Relaxed structures from a DFT study of interstitial Cu at the Cd core of the Frank partial of interstitial type in CdTe (F-43m)

They can include metastable forms and reference structures, such as a clean host or a free molecule. Learned potentials proposed many of the starting structures, and made any amorphous part.

The defect in the dipole's cell (Cd312CuTe312, charge -3), relaxed in r2SCAN:
625
Lattice="24.1519 -24.6526 0.0031 23.9229 24.6526 -0.1369 0 0 18.5481" pbc="T T T"
Te 33.348 -8.495 -0.066
Cd 36.135 -8.018 -0.051
Te 28.121 -4.246 -0.054
Cd 22.643 -3.281 -0.053
Te 22.635 -0.429 -0.063
Cd 25.348 0.473 -0.055
Te 25.334 3.326 -0.068
Cd 28.039 4.247 -0.066
Cd 19.699 4.282 -0.062
Te 41.408 5.039 -0.127
Cd 35.88 5.187 -0.116
Te 28.078 7.103 -0.098
Te 19.913 7.165 -0.078
Cd 22.611 8.019 -0.072
Cd 30.74 8.128 -0.106
Te 22.7 10.882 -0.093
Te 30.788 10.994 -0.114
Cd 25.381 11.806 -0.097
Cd 17.323 12.122 -0.083
Cd 33.316 12.342 -0.117
Te 25.434 14.651 -0.109
Cd 28.094 15.647 -0.11
Te 28.092 18.48 -0.113
Cd 25.46 -22.218 0.048
Te 25.302 -19.394 0
Cd 20.091 -18.518 0.002
Cd 27.964 -18.435 -0.003
Te 20.025 -15.707 -0.011
Te 27.949 -15.609 -0.016
Cd 30.68 -14.815 -0.022
Cd 22.667 -14.65 -0.014
Te 14.718 -12.508 -0.004
Te 30.638 -11.968 -0.042
Te 22.651 -11.816 -0.026
Cd 17.278 -11.215 -0.016
Cd 25.33 -10.842 -0.031
Te 9.536 -9.484 0.011
Cd 12.077 -8.121 0.042
Te 25.353 -7.997 -0.044
Cd 28.063 -7.107 -0.047
Te 12.213 -5.319 0.023
Te 36.071 -5.112 -0.019
Cd 30.862 -3.433 -0.05
Cd 4.069 -1.352 0.045
Te 30.924 -0.528 -0.047
Cd 33.616 0.453 -0.022
Cd 41.643 2.229 -0.042
Te 16.997 3.357 -0.039
Cd 11.911 4.355 -0.015
Te 9.088 5.158 0.008
Te 11.739 8.165 0.002
Cd 6.792 -5.078 0.05
Te 6.713 -2.27 0.054
Te 3.931 1.462 0.081
Cd 37.855 2.184 0.395
Cd 13.543 -0.88 1.977
Cd 40.491 -1.385 2.11
Te 37.399 4.407 2.128
Cd 39.904 5.766 2.135
Te 40.225 -5.795 2.187
Cd 42.978 -5.154 2.191
Te 16.027 -4.671 2.226
Te 43.102 -2.338 2.154
Te 35.047 -0.79 2.233
Te 40.117 1.39 2.168
Cd 45.483 2.41 2.194
Te 29.47 3.308 2.241
Cd 23.9 4.239 2.248
Cd 32.157 4.292 2.226
Te 24.024 7.093 2.23
Te 32.133 7.19 2.208
Te 15.79 7.452 2.219
Cd 26.708 8.036 2.227
Cd 18.516 8.168 2.225
Cd 34.577 8.695 2.197
Cd 10.646 9.505 2.163
Te 26.764 10.887 2.216
Te 18.622 11.053 2.228
Te 34.713 11.528 2.199
Cd 21.337 11.845 2.219
Cd 29.422 11.916 2.209
Cd 13.354 12.688 2.239
Te 21.401 14.695 2.21
Te 29.485 14.766 2.203
Cd 24.087 15.6 2.205
Cd 16.079 16.027 2.212
Cd 32.077 15.988 2.196
Te 24.097 18.436 2.198
Cd 26.752 19.426 2.195
Cd 24.126 23.232 2.196
Te 24.166 -23.254 2.324
Te 21.4 -19.43 2.324
Te 29.237 -19.394 2.317
Cd 24.04 -18.408 2.321
Te 16.027 -16.074 2.306
Te 31.974 -15.722 2.298
Te 23.987 -15.582 2.306
Cd 18.627 -14.894 2.304
Cd 26.667 -14.627 2.298
Te 34.686 -12.312 2.264
Te 18.67 -12.063 2.295
Cd 13.319 -11.765 2.327
Te 26.657 -11.79 2.286
Cd 21.286 -10.912 2.291
Cd 29.381 -10.943 2.277
Te 37.431 -9.065 2.263
Te 13.473 -8.943 2.342
Te 21.322 -8.068 2.277
Te 29.388 -8.089 2.268
Cd 15.968 -7.511 2.274
Cd 32.146 -7.359 2.258
Cd 23.993 -7.066 2.273
Te 8.264 -5.843 2.332
Cd 10.838 -4.498 2.347
Te 32.182 -4.464 2.263
Te 24.039 -4.216 2.26
Cd 34.96 -3.778 2.286
Cd 18.567 -3.357 2.268
Cd 26.743 -3.304 2.263
Cd 8.02 -1.215 2.304
Te 18.523 -0.489 2.264
Te 26.786 -0.447 2.256
Cd 29.51 0.439 2.274
Cd 21.205 0.506 2.252
Te 21.18 3.363 2.251
Cd 15.608 4.534 2.276
Cd 7.787 6.113 2.285
Te 2.828 -2.395 2.362
Te 7.988 1.567 2.395
Cd 5.325 2.445 2.361
Te 10.842 -1.669 2.586
Te 12.92 3.788 2.551
Cd 37.184 0.138 3.962
Te 39.03 -2.043 4.423
Cd 38.9 -4.848 4.511
Cd 44.378 -1.408 4.484
Cd 33.661 0.351 4.549
Te 44.195 1.4 4.48
Cd 41.535 2.28 4.472
Te 33.564 3.312 4.547
Cd 35.887 4.994 4.509
Te 41.355 5.08 4.462
Cd 11.88 5.527 4.505
Te 28.086 7.098 4.547
Te 19.92 7.17 4.533
Te 36.02 7.854 4.468
Cd 22.616 8.025 4.531
Cd 30.751 8.116 4.534
Te 11.829 8.42 4.511
Cd 38.522 9.278 4.49
Te 22.698 10.887 4.535
Te 30.793 10.984 4.526
Cd 25.379 11.81 4.526
Cd 17.363 12.157 4.542
Cd 33.326 12.325 4.528
Te 25.432 14.655 4.521
Te 17.367 15.015 4.534
Cd 20.106 15.703 4.525
Cd 28.093 15.652 4.514
Te 20.119 18.534 4.511
Te 28.086 18.485 4.511
Cd 22.803 19.424 4.516
Te 22.846 22.257 4.511
Cd 25.407 -22.223 4.626
Te 25.309 -19.395 4.637
Cd 20.06 -18.522 4.632
Cd 27.975 -18.429 4.637
Te 20.015 -15.709 4.626
Te 27.945 -15.604 4.617
Cd 30.675 -14.81 4.613
Cd 22.658 -14.65 4.622
Te 14.722 -12.544 4.639
Te 30.637 -11.963 4.599
Te 22.647 -11.816 4.61
Cd 33.412 -11.358 4.61
Cd 17.273 -11.225 4.606
Cd 25.328 -10.845 4.603
Te 33.353 -8.483 4.583
Te 17.365 -8.387 4.583
Cd 12.066 -8.141 4.648
Te 25.352 -7.999 4.591
Cd 36.135 -7.974 4.573
Cd 19.948 -7.15 4.596
Cd 28.062 -7.111 4.586
Cd 6.789 -5.09 4.615
Te 36.075 -5.067 4.591
Te 19.984 -4.298 4.573
Te 28.117 -4.251 4.58
Cd 14.684 -3.825 4.584
Cd 30.855 -3.427 4.578
Cd 22.649 -3.284 4.575
Te 6.782 -2.278 4.629
Te 14.564 -0.986 4.557
Te 30.922 -0.532 4.587
Te 22.651 -0.431 4.559
Cd 17.096 0.467 4.585
Cd 25.363 0.474 4.572
Te 3.874 1.444 4.584
Te 25.338 3.327 4.565
Te 17.04 3.379 4.582
Cd 28.049 4.241 4.558
Cd 19.747 4.287 4.586
Te 9.037 5.201 4.624
Cd 14.647 8.659 4.6
Te 14.604 11.597 4.566
Te 9.528 -9.499 4.658
Te 12.196 -5.327 4.678
Cd 4.129 -1.365 4.666
Cd 9.148 2.415 4.881
Cd 11.572 -0.844 5.207
Te 11.8 1.917 5.764
Cd 37.683 1.979 5.819
Cd 40.502 -1.373 6.719
Te 40.215 -5.803 6.836
Cd 42.969 -5.161 6.834
Te 43.106 -2.347 6.807
Cd 45.452 2.376 6.809
Cd 39.973 5.782 6.798
Te 32.149 7.173 6.846
Cd 34.627 8.629 6.804
Te 26.739 10.871 6.848
Te 34.736 11.475 6.826
Cd 29.398 11.885 6.839
Te 29.442 14.729 6.837
Cd 24.129 15.644 6.842
Cd 32.026 15.93 6.836
Te 24.124 18.475 6.835
Cd 26.787 19.457 6.837
Cd 24.113 23.254 6.832
Te 21.374 -19.453 6.947
Cd 24.013 -18.425 6.944
Te 31.98 -15.724 6.93
Te 23.975 -15.596 6.94
Cd 18.631 -14.869 6.94
Cd 26.656 -14.647 6.937
Te 34.694 -12.434 6.897
Te 18.664 -12.043 6.933
Te 26.64 -11.808 6.923
Cd 29.36 -10.964 6.916
Cd 21.286 -10.907 6.928
Te 37.407 -9.056 6.897
Te 21.321 -8.063 6.917
Te 29.362 -8.112 6.905
Cd 15.977 -7.566 6.91
Cd 32.112 -7.371 6.894
Cd 23.994 -7.063 6.909
Te 16.087 -4.728 6.871
Te 32.127 -4.495 6.901
Te 24.031 -4.213 6.898
Cd 34.917 -3.878 6.939
Cd 18.599 -3.352 6.891
Cd 26.738 -3.308 6.897
Te 18.552 -0.49 6.88
Te 26.776 -0.451 6.893
Cd 29.504 0.436 6.896
Cd 21.225 0.498 6.87
Te 7.531 1.373 6.908
Te 40.328 1.419 6.859
Cd 4.982 2.484 6.944
Te 29.462 3.303 6.879
Te 21.187 3.355 6.901
Cd 23.903 4.243 6.883
Cd 32.151 4.275 6.872
Cd 15.761 4.574 6.891
Te 37.393 4.556 6.888
Te 23.99 7.095 6.865
Te 16.054 7.636 6.868
Cd 26.679 8.022 6.858
Cd 18.729 8.356 6.861
Te 18.708 11.208 6.872
Cd 21.427 11.934 6.861
Cd 13.336 12.698 6.892
Te 21.438 14.772 6.852
Cd 16.06 16.012 6.855
Te 24.179 -23.226 6.969
Te 29.255 -19.367 6.955
Te 16.034 -16.061 6.951
Cd 13.318 -11.762 6.954
Te 13.454 -8.937 6.971
Te 8.12 -5.918 6.969
Cd 10.671 -4.647 6.96
Te 2.832 -2.362 6.979
Cd 8.076 -1.392 6.984
Te 34.829 -0.928 6.961
Te 13.139 5.426 7.03
Cd 7.839 6.117 6.981
Cd 10.693 9.322 6.965
Te 10.703 -1.969 7.563
Cd 37.07 -0.1 8.486
Te 11.574 1.573 8.511
Te 14.607 -0.951 8.761
Cd 38.87 -4.846 9.142
Cd 14.687 -3.762 9.143
Te 39.053 -2.034 9.062
Te 44.21 1.392 9.148
Cd 8.919 2.358 9.105
Te 41.377 5.108 9.146
Cd 14.503 8.576 9.105
Cd 38.532 9.279 9.137
Cd 33.331 12.316 9.132
Cd 22.794 19.425 9.148
Te 22.823 22.26 9.148
Te 30.644 -11.961 9.231
Te 22.647 -11.816 9.247
Cd 33.421 -11.353 9.188
Cd 25.327 -10.848 9.241
Te 33.353 -8.479 9.206
Te 17.362 -8.389 9.24
Te 25.347 -8.004 9.229
Cd 36.132 -7.959 9.221
Cd 19.942 -7.145 9.233
Cd 28.057 -7.12 9.226
Te 19.97 -4.292 9.223
Te 28.1 -4.262 9.219
Cd 30.835 -3.44 9.225
Cd 22.638 -3.286 9.217
Cd 44.341 -1.425 9.161
Te 22.627 -0.433 9.205
Cd 17.064 0.396 9.216
Cd 25.338 0.47 9.202
Cd 41.583 2.32 9.21
Te 25.334 3.323 9.2
Te 33.532 3.267 9.206
Te 16.998 3.355 9.234
Cd 28.042 4.24 9.194
Cd 19.7 4.279 9.208
Cd 35.742 5.045 9.169
Te 28.084 7.097 9.169
Te 19.914 7.163 9.194
Te 36.004 7.872 9.166
Cd 22.612 8.017 9.198
Cd 30.747 8.121 9.152
Te 22.7 10.88 9.18
Te 30.793 10.987 9.154
Te 14.573 11.543 9.193
Cd 25.38 11.806 9.172
Cd 17.323 12.14 9.193
Te 25.432 14.651 9.161
Te 17.351 15.005 9.18
Cd 28.091 15.649 9.159
Cd 20.089 15.707 9.171
Te 20.105 18.543 9.164
Te 28.09 18.481 9.156
Cd 25.446 -22.216 9.294
Te 25.298 -19.391 9.263
Cd 20.093 -18.506 9.269
Cd 27.962 -18.431 9.266
Te 20.016 -15.698 9.26
Te 27.95 -15.604 9.255
Cd 30.681 -14.807 9.251
Cd 22.662 -14.648 9.258
Te 14.715 -12.543 9.274
Cd 17.269 -11.228 9.257
Te 9.544 -9.507 9.275
Cd 12.081 -8.132 9.309
Te 12.218 -5.329 9.293
Cd 6.788 -5.073 9.318
Te 36.055 -5.051 9.274
Te 6.706 -2.265 9.325
Cd 4.062 -1.346 9.317
Te 30.843 -0.546 9.251
Cd 33.587 0.216 9.336
Te 3.919 1.468 9.345
Cd 11.915 4.355 9.26
Te 9.094 5.163 9.281
Te 11.741 8.171 9.274
Cd 37.667 2.12 9.849
Cd 13.548 -0.879 11.247
Cd 45.491 2.416 11.43
Cd 10.648 9.507 11.436
Cd 32.076 15.99 11.446
Te 34.687 -12.31 11.536
Te 37.43 -9.063 11.517
Te 29.389 -8.091 11.542
Cd 15.967 -7.514 11.547
Cd 32.148 -7.356 11.533
Cd 23.986 -7.072 11.545
Te 40.199 -5.762 11.482
Cd 42.953 -5.115 11.474
Te 16.026 -4.675 11.5
Te 32.177 -4.464 11.531
Te 24.024 -4.223 11.534
Cd 18.567 -3.36 11.542
Cd 26.728 -3.316 11.534
Te 42.98 -2.291 11.466
Cd 40.34 -1.317 11.461
Te 18.522 -0.492 11.538
Te 26.734 -0.458 11.533
Cd 29.439 0.441 11.546
Cd 21.204 0.504 11.524
Te 40.17 1.481 11.547
Te 29.445 3.308 11.521
Te 21.179 3.36 11.523
Cd 23.898 4.236 11.516
Cd 32.13 4.296 11.499
Cd 15.61 4.534 11.549
Cd 39.977 5.792 11.479
Te 24.023 7.089 11.5
Te 32.119 7.19 11.484
Te 15.791 7.452 11.49
Cd 26.706 8.034 11.489
Cd 18.517 8.168 11.496
Cd 34.565 8.685 11.459
Te 26.764 10.884 11.483
Te 18.623 11.055 11.497
Te 34.714 11.515 11.464
Cd 21.338 11.847 11.49
Cd 29.42 11.917 11.47
Cd 13.355 12.691 11.506
Te 21.401 14.698 11.477
Te 29.486 14.766 11.468
Cd 24.088 15.601 11.475
Cd 16.072 16.055 11.492
Te 24.097 18.438 11.461
Cd 26.753 19.427 11.464
Cd 24.114 23.232 11.462
Te 24.171 -23.252 11.58
Te 21.401 -19.426 11.587
Te 29.237 -19.392 11.584
Cd 24.045 -18.407 11.587
Te 16.021 -16.058 11.609
Te 31.976 -15.721 11.569
Te 23.988 -15.581 11.575
Cd 18.631 -14.887 11.584
Cd 26.669 -14.628 11.57
Te 18.664 -12.059 11.572
Cd 13.321 -11.774 11.598
Te 26.658 -11.791 11.559
Cd 21.283 -10.913 11.564
Cd 29.382 -10.944 11.55
Te 13.474 -8.951 11.613
Te 21.315 -8.07 11.551
Te 8.266 -5.841 11.593
Cd 10.841 -4.496 11.612
Cd 34.933 -3.661 11.569
Te 2.818 -2.393 11.63
Cd 8.024 -1.213 11.57
Te 35.137 -0.741 11.604
Cd 5.324 2.448 11.621
Te 37.39 4.482 11.557
Cd 7.787 6.114 11.556
Te 7.987 1.568 11.663
Te 12.922 3.788 11.826
Te 10.846 -1.667 11.851
Cd 37.913 2.298 13.47
Cd 33.526 0.337 13.696
Cd 36.131 -8.014 13.834
Te 36.056 -5.108 13.811
Cd 38.87 -4.854 13.824
Te 19.98 -4.299 13.85
Cd 30.839 -3.452 13.835
Te 38.942 -2.03 13.806
Cd 44.373 -1.434 13.751
Te 14.564 -0.982 13.828
Te 22.636 -0.435 13.839
Te 3.884 1.442 13.847
Te 44.317 1.383 13.77
Cd 41.707 2.301 13.806
Te 25.323 3.326 13.843
Te 33.536 3.319 13.826
Cd 28.028 4.247 13.833
Te 41.406 5.089 13.788
Cd 11.879 5.525 13.779
Te 28.071 7.102 13.82
Te 19.92 7.169 13.804
Te 35.987 7.929 13.783
Cd 22.617 8.023 13.802
Cd 30.729 8.129 13.802
Te 11.829 8.418 13.784
Cd 38.531 9.295 13.805
Te 22.7 10.885 13.804
Te 30.784 10.994 13.793
Te 14.605 11.594 13.833
Cd 25.382 11.807 13.796
Cd 17.364 12.155 13.811
Cd 33.307 12.351 13.769
Te 25.437 14.652 13.787
Te 17.369 15.013 13.797
Cd 28.098 15.65 13.783
Cd 20.108 15.706 13.792
Te 20.123 18.539 13.766
Te 28.092 18.483 13.776
Cd 22.813 19.415 13.786
Te 22.846 22.248 13.78
Cd 25.419 -22.22 13.878
Te 25.31 -19.394 13.904
Cd 20.108 -18.502 13.913
Cd 27.977 -18.432 13.908
Te 20.027 -15.695 13.902
Te 27.944 -15.607 13.89
Cd 30.674 -14.816 13.887
Cd 22.672 -14.644 13.895
Te 14.717 -12.53 13.924
Te 30.632 -11.97 13.873
Te 22.648 -11.812 13.883
Cd 33.408 -11.373 13.885
Cd 17.273 -11.221 13.888
Cd 25.329 -10.846 13.875
Te 9.521 -9.477 13.917
Te 33.346 -8.498 13.856
Te 17.362 -8.384 13.861
Cd 12.064 -8.134 13.912
Te 25.346 -8.001 13.864
Cd 19.946 -7.151 13.872
Cd 28.056 -7.118 13.856
Te 12.195 -5.32 13.947
Cd 6.795 -5.093 13.881
Te 28.1 -4.259 13.854
Cd 14.683 -3.821 13.856
Cd 22.644 -3.287 13.853
Te 6.791 -2.281 13.894
Cd 4.14 -1.366 13.924
Te 30.839 -0.549 13.861
Cd 17.097 0.468 13.859
Cd 25.343 0.475 13.859
Te 17.04 3.379 13.856
Cd 19.748 4.286 13.859
Cd 35.763 5.116 13.917
Te 9.034 5.2 13.897
Cd 14.647 8.656 13.872
Cd 9.141 2.413 14.153
Cd 36.95 -0.066 14.422
Cd 11.57 -0.842 14.474
Te 11.794 1.918 15.036
Te 40.237 -5.828 16.103
Cd 42.993 -5.18 16.105
Te 16.084 -4.719 16.147
Te 43.126 -2.365 16.09
Cd 40.517 -1.422 16.064
Te 40.411 1.387 16.116
Cd 45.539 2.396 16.101
Cd 32.121 4.297 16.14
Te 37.439 4.479 16.126
Cd 39.981 5.778 16.118
Te 23.986 7.097 16.141
Te 32.124 7.198 16.117
Te 16.053 7.635 16.142
Cd 26.673 8.027 16.137
Cd 18.729 8.351 16.133
Cd 34.547 8.735 16.078
Te 26.738 10.875 16.124
Te 18.709 11.203 16.141
Te 34.701 11.561 16.093
Cd 21.429 11.928 16.13
Cd 29.397 11.889 16.115
Te 29.443 14.732 16.111
Te 21.444 14.765 16.114
Cd 24.137 15.634 16.112
Cd 32.027 15.934 16.109
Cd 16.065 15.987 16.126
Te 24.137 18.465 16.101
Cd 26.8 19.45 16.107
Cd 24.145 23.249 16.082
Te 24.246 -23.231 16.244
Te 21.401 -19.444 16.23
Te 29.25 -19.372 16.23
Cd 24.037 -18.42 16.223
Te 16.048 -16.066 16.245
Te 31.977 -15.731 16.205
Te 23.982 -15.593 16.215
Cd 18.642 -14.869 16.222
Cd 26.663 -14.647 16.213
Te 34.692 -12.444 16.171
Te 18.668 -12.043 16.209
Te 26.637 -11.809 16.197
Cd 13.31 -11.732 16.231
Cd 29.356 -10.973 16.191
Cd 21.29 -10.906 16.204
Te 37.411 -9.076 16.162
Te 13.447 -8.911 16.245
Te 21.323 -8.062 16.192
Te 29.349 -8.121 16.179
Cd 15.976 -7.556 16.186
Cd 32.1 -7.403 16.169
Cd 23.995 -7.062 16.185
Te 8.119 -5.915 16.242
Cd 10.671 -4.646 16.232
Te 32.105 -4.524 16.167
Te 24.032 -4.212 16.176
Cd 34.908 -4.03 16.174
Cd 18.599 -3.349 16.168
Cd 26.739 -3.306 16.177
Te 2.861 -2.369 16.243
Te 34.771 -1.039 16.156
Te 18.549 -0.488 16.159
Te 26.77 -0.449 16.176
Cd 21.222 0.499 16.154
Cd 29.489 0.45 16.201
Te 7.526 1.37 16.182
Cu 37.929 1.98 16.171
Cd 4.975 2.479 16.218
Te 29.444 3.313 16.156
Te 21.183 3.356 16.179
Cd 23.898 4.245 16.165
Cd 15.76 4.575 16.165
Cd 10.691 9.313 16.24
Cd 13.337 12.679 16.164
Cd 8.075 -1.395 16.256
Te 13.137 5.425 16.304
Cd 7.834 6.11 16.255
Te 10.704 -1.967 16.831
Cd 37.075 -0.106 17.676
Te 11.569 1.573 17.783
Te 14.603 -0.945 18.039
Cd 38.887 -4.891 18.401
Cd 14.683 -3.756 18.42
Te 39.003 -2.075 18.354
Cd 44.427 -1.424 18.401
Te 44.29 1.384 18.414
Cd 8.913 2.354 18.381
Te 33.592 3.377 18.441
Te 35.977 8 18.391
Cd 14.501 8.571 18.381
Cd 38.527 9.322 18.41
Te 17.359 14.985 18.449
Cd 20.098 15.683 18.438
Te 20.129 18.516 18.426
Cd 22.813 19.408 18.417
Te 22.89 22.241 18.406
Cd 33.416 -11.369 18.463
Te 17.366 -8.379 18.514
Cd 19.948 -7.139 18.509
Te 19.975 -4.287 18.499
Cd 17.061 0.399 18.494
Te 14.571 11.537 18.472
